Calculated properties

- CaYRh2 (P4/mmm): DFT (LDA) D(E) averaged from about 0.2 eV below to about 0.2 eV above EF 0.383 states/eV per atom, mean carrier speed at the Fermi energy 7.433 10⁵ m/s
- Pd6AuSb2 (C2/m), (010)-oriented surface, 6.2 Å slab: DFT (PBEsol) D(E) averaged from about 0.2 eV below to about 0.2 eV above EF 0.591 states/eV per atom
- RuCuAl3 (I4mm), (110)-oriented surface, 8.8 Å slab: DFT (PBEsol) (remark: doubtful) D(E) averaged from about 0.2 eV below to about 0.2 eV above EF 0.398 states/eV per atom
- Nb4Pt (C2/m), (110)-oriented surface, 13.0 Å slab: TASK D(E) averaged from about 0.2 eV below to about 0.2 eV above EF 0.845 states/eV per atom